Computed values

MACE-MPA-0 (machine-learned potential) run on LiZrCuAu3 (space group #160) finished: mean atomic volume = 17.8 A^3/atom